At the PBEsol level, trigonal SrSn$_{2}$Sb$_{2}$ (space group P$\bar{3}$m1) (remark: without LO-TO splitting) shows a top optical phonon of 128 cm-1.